transition-state theory on ωB97M-V//r2SCAN+rVV10 run on methylated a-SiO₂ representing SiOCH, with surface densities of 2.8 nm⁻² for Si-CH₃ and 1.4 nm⁻² for OH, reaction Ru(tmm)(CO)3 → Ru(tmm)(CO)2* + CO (Ru(tmm)(CO)3 = tricarbonyl(trimethylenemethane)ruthenium) at a full inhibitor layer of tris(dimethylamino)(methyl)silane (bound by SiMe(NMe2)3 + H* → SiC5H15N2* + C2H7N; 0.7 per nm²), 1.45 nm² cell, gas at 10 Pa (remark: not checked against measurements; one patch of a glass that a learned potential made; the slab may have a lower form; with estimated vibrations) finished: log10 of the net rate per site in s⁻¹ at 150 °C, ignoring competing reactions = -15.0, log10 of the net rate per site in s⁻¹ at 250 °C, ignoring competing reactions = -12.3, log10 of the net rate per site in s⁻¹ at 350 °C, ignoring competing reactions = -10.4